First-principles data

## the gas-phase abstraction Ni(dmap)2 + CH3 → Ni(CH3N(CH3)CH2C(CH3)O)(dmap) + CH4, dmap: 1-dimethylamino-2-propoxide
r2SCAN-D4//ωB97X-D3(BJ) results
remark: the same calculation in ωB97M-V missed its lab check on transition metals' reaction enthalpies
ΔrH(298 K): -74.4 kJ mol⁻¹

## NiF2(110) facet, reaction Ni(Me2amd)* + F* + H(Me2amd)(g) → Ni(Me2amd)2* + HF(g) (Me2amd = N,N'-dimethylacetamidinate) at a top Ni atom (originally bonded to 5 F), 1.20 nm² surface cell
RPBE//r2SCAN+rVV10 results
remark: not checked against measurements; crowded by its periodic images
reaction energy ΔE for taking up the ligand: 2.19 eV